With r²SCAN, we obtain for Sr4As2O [No. 139] an electronic part of the relative permittivity at the r²SCAN level of 6.71. Calculations on Zr2Al(101) [No. 140] with r²SCAN yield a surface energy per unit area of 1.77 J/m². Calculations on MnAl31O48 [P1] with r²SCAN yield a modulus of rigidity of 119 GPa and an elastic modulus (E) of 309 GPa. Calculations on Hf6CN2(0001) [No. 162] with r²SCAN yield a surface energy per unit area of 2.18 J/m². Calculations on Sr5Ru19P12 [No. 189] with r²SCAN yield a modulus of rigidity of 74 GPa and an elastic modulus (E) of 196 GPa. With r2SCAN+rVV10, we obtain for the (110) surface of In2Ir2O7 [Fd-3m] a surface energy per unit area of 1.83 J/m². With r²SCAN, we obtain for a dilute In solute in Mo3Si4 [I4/mmm] an E_sol(In) of 1.80 eV, a solution energy of In at the solubility limit of 1.80 eV and an In-induced volume change per dopant atom of 8.4 Å^3. Calculations on Rb3CaNb4(PO4)8 [No. 1] with GGA-PBEsol yield a density of 3.12 g/cm3, a formation energy ΔEcp relative to the most competing phases of 13 meV/atom and a density of states at the Fermi energy of 0.22 per eV per atom. With r2SCAN+rVV10, we obtain for the (0001) surface of PmAg3Te3 [R-3] a surface energy per unit area of 0.55 J/m². With r2SCAN+rVV10, we obtain for Ag(SeO3)Br [P-1] a hole self-trapping energy of 0.07 eV and a depth of the hole polaron level of 0.36 eV. With r²SCAN, we obtain for YIn3N4 [No. 8] a density of 6.26 g/cm3, a formation energy ΔEcp relative to the most competing phases of 80 meV/atom and a cohesive energy of the solid of 4.29 eV atom⁻¹. Calculations on ordered ZnSn0.5Si0.5P2 [No. 82] with r²SCAN (remark: no self-trapped carrier was found) yield a hole self-trapping energy of 0.00 eV.